DFT (r2SCAN) gives an In atom (bonded to 5 O; 3.99 Å from the defect) at an O vacancy (charge +2; the missing O was bonded to 2 In, 1 Ga and 1 Zn; nearest metals In at 2.3 Å, Zn at 2.4 Å, In at 2.5 Å, Ga at 2.8 Å and Zn at 3.3 Å) in InGaZnO4 in the amorphous phase (remark: such values missed their lab check, which had only other elements; a learned potential made the glass) a C_Q(¹¹⁵In) of -164 MHz and an asymmetry parameter of the nuclear quadrupole interaction of 0.89.